Computed values

CHF3 on the pristine trigonal α-quartz SiO2 (0001) surface closed by siloxane bridges (molecular adsorbate, areal density 0.70 nm⁻²) was studied in r2SCAN+rVV10, where its net Bader charge on the adsorbate equals -0.01 e and its vacuum level shift on adsorption equals 0.35 eV.
the C(C)CCHCHCHCH ring adsorbed on Mo(110) was studied in rev-vdW-DF2, where its net Bader charge on the adsorbate equals -1.95 e, its work function change on adsorption (one adsorbate per 1.12 nm²) equals -0.30 eV and its highest harmonic wavenumber of the adsorbate equals 3072 cm-1.
Within rev-vdW-DF2, Ru(CH3C(CH2)C(CH2)CH2)(CO)3 adsorbed on a (10-15)-oriented ruthenium substrate (remark: some starts fell apart, so it may be short-lived) is found to have a net Bader charge on the adsorbate of -1.51 e, a work function change on adsorption (one adsorbate per 1.69 nm²) of -0.22 eV and a highest harmonic wavenumber of the adsorbate of 3106 cm-1.
the PF/Ir(111) adsorption system was studied in rev-vdW-DF2, where its net Bader charge on the adsorbate equals 0.22 e, its work function change on adsorption (one adsorbate per 1.03 nm²) equals -0.04 eV and its highest harmonic wavenumber of the adsorbate equals 838 cm-1.